Calculated properties

CsScS2 [P6_3/mmc], -4.5% uniaxial strain along [1-100] by vdW-DF3-opt2 (remark: without LO-TO splitting) → highest phonon wavenumber at q = 0 (without LO–TO splitting) 371 1/cm
ordered Hf0.5Zr0.5O2 [Pmn2_1], +3% uniaxial strain along [100], other dimensions held by OFR2 → calculated lowest direct bandgap 3.435 eV
CaMg5As4 [P-3m1], -3% biaxial strain in the (10-10) plane by HSE12 → minimum optical phonon frequency ω_min at the Γ point (imaginary modes negative) 68.64 1/cm
Rb2AuBi [Cmcm] by MACE-MPA-0 (machine-learned potential) → minimum optical phonon frequency ω_min at the Γ point (imaginary modes negative) 20.97 1/cm